compound & symmetry & system & theory & remark & result \\
\hline
4H-SiC & - & substitutional Sc on the Si site adjacent to a C monovacancy, 4H polytype, charge -2, spin 1/2, on the hexagonal site of C and the quasi-cubic site of Si, about Cs symmetry, nucleus: C with 4 Si at 1.85 to 1.90 Å, 3.58 Å from the atom with the most spin, mean of 2 alike & r2SCAN on HSE06 geometries & in a test radical the isotropic part was over 25% off the all-electron value & isotropic ¹³C hyperfine coupling a 10.2 MHz; axial ¹³C hyperfine coupling b (A∥ = a + 2b) 1.94 MHz \\
C & Fd-3m & Li on C's site, charge -1, spin 1, about Cs symmetry, nucleus: C with 3 C at 1.47 to 1.50 Å and 1 Li at 1.71 Å, 2.84 Å from the atom with the most spin & DD-PBE0 on HSE06 geometries & - & isotropic ¹³C hyperfine coupling a 29.1 MHz; axial ¹³C hyperfine coupling b (A∥ = a + 2b) 15.5 MHz; net spin on the atom (in its Voronoi cell) 0.246 electrons \\